{"compound": "amorphous HfO2 surface bearing 6.7 OH groups per nm²", "system": "reaction Hf(MeCp)2Me2 → Hf(MeCp)2Me* + Me* (Hf(MeCp)2Me2 = dimethylbis(methylcyclopentadienyl)hafnium), simulation cell cross-section 1.19 nm²", "method": "r2SCAN+rVV10", "remark": "not checked against measurements; one patch of a glass that a learned potential made; other bonds change too", "energy of the adsorbed products relative to the separated reactants, with surface annealing [eV]": -1.11}
{"compound": "α-AlF3(01-12) carrying one AlF3 adspecies", "system": "ligand transfer F* + BCl3 → Cl* + BFCl2, which hands Cl to the added Al atom (originally bonded to 5 F; already with 2 Cl in place of as many F), 1.92 nm^2 surface supercell", "method": "r2SCAN+rVV10", "remark": "not checked against measurements; other bonds change too", "energy change from the separated reactants to the products as adsorbed, desorption not included [eV]": 0.04}
{"compound": "bare Co(0001) slab", "system": "reaction Ru(tmm)(CO)3 → Ru(tmm)(CO)2* + CO* (Ru(tmm)(CO)3 = tricarbonyl(trimethylenemethane)ruthenium), simulation cell cross-section 0.84 nm²", "method": "r2SCAN+rVV10", "remark": "not checked against measurements", "reaction energy to the adsorbed products, relative to the separated reactants [eV]": -3.20}
{"compound": "RhCl(CO)2* + H* → Rh(CO)2* + HCl* on Si-terminated RhSi(011) (MnP-type, b < a < c)", "method": "r2SCAN+rVV10//rev-vdW-DF2", "remark": "this method puts whole depositions too far uphill", "ΔE_rxn (species adsorbed separately) [eV]": 0.82}
{"compound": "the reaction HI* + O* → OH* + I* on Ni/Si-terminated NiSi(010) (axes b < a < c)", "method": "optB88-vdW//rev-vdW-DF2", "remark": "not checked against measurements", "ΔE_rxn (species adsorbed separately) [eV]": -1.03}
{"compound": "bare α-Al2O3(0001)", "system": "etch step *OH + *OH → *O + H2O(g) (H2O forming from OH and a neighbouring OH; once the site has reacted with 2 HF), 1.37 nm² cell", "method": "ωB97M-V//r2SCAN+rVV10", "remark": "not checked against measurements; other bonds change too; the initial surface may have a lower form", "reaction energy to separated products at the most favorable site found [eV]": 2.16}
{"compound": "adsorbed Si2H6 + adsorbed Cl → adsorbed SiH3SiH2 + adsorbed HCl on Si-terminated C54-TiSi2(111)", "method": "rev-vdW-DF2", "remark": "not checked against measurements", "ΔE_rxn (species adsorbed separately) [eV]": 0.73}
{"compound": "dissociation of adsorbed CHCCHC into adsorbed CCHCC and H on Ir(211)", "method": "r2SCAN+rVV10//rev-vdW-DF2", "remark": "not checked against measurements", "ΔE_rxn (species adsorbed separately) [eV]": 0.03}
{"compound": "dissociation of adsorbed SiH2F into adsorbed SiHF and H on Mo(111)", "method": "r2SCAN+rVV10//rev-vdW-DF2", "remark": "not checked against measurements", "ΔE_rxn (species adsorbed separately) [eV]": -0.15}
{"compound": "dissociation of adsorbed BH2OC(CH3)(CHC(CH3)(O)) into acac* and BH2* on Ru(0001)", "system": "acac: acetylacetonate", "method": "rev-vdW-DF2", "remark": "not checked against measurements", "ΔE_rxn (species adsorbed separately) [eV]": 0.41}
{"compound": "amorphous MoO3 with 4.1 × 10¹⁴ OH/cm² (model of Mo native oxide)", "system": "reaction O-H* + MoCl5 → O-MoCl4* + HCl at a full inhibitor layer of ethanol (bound by EtOH + OH* → C2H5O* + H2O; 3.4 per nm²), less one molecule per cell,, simulation cell cross-section 1.46 nm²", "method": "optB88-vdW//r2SCAN+rVV10", "remark": "not checked against measurements; one patch of a glass that a learned potential made", "reaction energy to the adsorbed products, relative to the separated reactants [eV]": -1.12}
{"compound": "native cobalt oxide, modelled as wurtzite CoO(0001) with 5.7 bridging OH/nm²", "system": "reaction [C5H7O2]* + MoCl5 → Cl* + [C5H7O2]MoCl4* at a full inhibitor layer of acetylacetone (enol) (bound by Hacac + OH* → C5H7O2* + H2O; 2.8 per nm²), simulation cell cross-section 1.40 nm²", "method": "optB88-vdW//r2SCAN+rVV10", "remark": "not checked against measurements; this method nearly closes the oxide's gap", "reaction energy to the adsorbed products, relative to the separated reactants [eV]": -1.95}
{"compound": "the reaction AlH(CH3)2Cl* → Al(CH3)2Cl* + H* on Al/Co-terminated CoAl(110)", "method": "rev-vdW-DF2", "remark": "this method puts whole depositions too far uphill", "ΔE_rxn (species adsorbed separately) [eV]": -0.39}
{"compound": "amorphous WO3 with 4.1 OH per nm² (a model of tungsten's native oxide)", "system": "reaction O-H* + MoO2Cl2 → O-MoOCl2(OH)*, 1.46 nm² cell", "method": "ωB97M-V//r2SCAN+rVV10", "remark": "not checked against measurements; one patch of a glass that a learned potential made", "reaction energy to the adsorbed products, relative to the separated reactants [eV]": -0.69}
{"compound": "Si(100)-(2×1), with one H on each dimer atom", "system": "etch step (*Si)2(*SiH)SiF + HF(g) + HF(g) → (*Si)2SiF2 + *SiH2 + HF(g) (HF breaking the Si-Si dimer bond, with a second HF as the proton's relay), 1.18 nm² cell", "method": "rev-vdW-DF2//r2SCAN+rVV10", "remark": "not checked against measurements; other bonds change too", "energy change from the separated reactants to the products as adsorbed, desorption not included [eV]": 0.09}
{"compound": "Si2H6* dissociation into SiH3SiH2* and H* on the Si-terminated (112) surface of tetragonal MoSi2 with 19.4 preadsorbed Mo atoms per nm²", "system": "cell cross-section 1.24 nm^2", "method": "r2SCAN+rVV10//rev-vdW-DF2", "remark": "not checked against measurements; the surface itself rearranges; the layer rearranges into a lower form than its reference; an adsorbed state may be short-lived; it may split as it lands; a pose with a barely broken bond is lower", "ΔE_rxn (species adsorbed separately) [eV]": -1.06}